Formula; Space group; System; Method; Remark; Result
(001) triclinic MgNa₃HP₂O₈ surface; No. 2; top layer half a plane of NaH, then O, from the bulk band edges; hybrid DFT (HSE06); -; IP 6.9 eV
BaCaO2; Pnma; self-trapped hole; DFT (r2SCAN); -; "EST 0.44 eV; Et − Ev 1.22 eV; lattice deformation energy 0.78 eV"
chalcopyrite GaAgSe₂; -; cobalt incorporated on the gallium sublattice (CoGa); r2SCAN+rVV10 with HSE06 band edges; -; "zero-phonon transition energy for electron capture by the q = 0 defect 0.94 eV; dFC (electron capture, initial charge state 0) 0.11 eV; luminescence peak if a centre of charge 0 captures an electron radiatively 0.83 eV; emission FWHM at room temperature for electron capture in charge state 0 0.18 eV"
(110) cubic ZrCa₆Se₈ surface; No. 225; top layer half a plane of Se, then half a plane of Ca, half a plane of Se and Ca₂ZrSe₄, from the bulk band edges; hybrid DFT (HSE06); -; E_vac − E_CBM 2.9 eV
orthorhombic S₈O; No. 29; O–S exchange defect, charge: 0; r2SCAN+rVV10; ends as another defect, in which an exchanged atom lies far from the site that it was given; energy cost of swapping two nearby atoms 0.51 eV
(010) orthorhombic Al₂Sr₅As₆ surface; No. 55; top layer half a plane of Sr, then Sr and As; r2SCAN+rVV10; -; directionally averaged tensile surface stress -0.2 N/m
hexagonal Tb₃WO₉B; No. 173; oxygen self-interstitial (Oᵢ); hybrid DFT (HSE06); 4f levels left out; "(2+/+) CTL above the VBM 0.73 eV; (2+/+) CTL below the CBM 4.13 eV; (+/0) CTL above the VBM 1.14 eV; (+/0) CTL below the CBM 3.72 eV; (0/2-) CTL above the VBM 2.96 eV; (0/2-) CTL below the CBM 1.90 eV"
orthorhombic PdCuSbS₃; No. 19; nitrogen incorporated on the sulfur sublattice (NS), site 4a: 0.22 0.13 0.91; r2SCAN with HSE06 band edges; -; "(0/-) CTL above the VBM 0.03 eV; (0/-) CTL below the CBM 1.32 eV"